compound & system & functional & remark & ¹⁷O quadrupolar coupling constant C_Q [MHz] \\
\hline
amorphous InGaO_x (In/Ga = 2/1) & O atom (bonded to 1 In and 2 Ga at 1.82 to 2.08 Å), non-defective cell, melt-quench realization 7 & LAK on r2SCAN geometries & such values missed their lab check; a learned potential made the glass & 5.56 \\
amorphous InGaO_x (In/Ga = 3/1) & O atom (bonded to 2 In and 1 Ga; 2.62 Å from the defect) at interstitial H (charge -1; as a hydroxyl; nearest metals Ga at 2.3 Å, In at 2.4 Å, Ga at 2.6 Å, In at 2.6 Å and In at 3.4 Å) & LAK on r2SCAN geometries & such values missed their lab check; a learned potential made the glass; it may ionize in a larger cell; metals trap two of the electrons, and in HSE06 such forms are almost never as stable as charge +1 & 3.48 \\